Crystal	Method	Remark	Energy of reaction with all species adsorbed separately [eV]
CH2C(O)CHCO(ads) → CH2C(CH)O(ads) + CO(ads) on Rh(111)	RPBE//rev-vdW-DF2	not checked against measurements	-0.44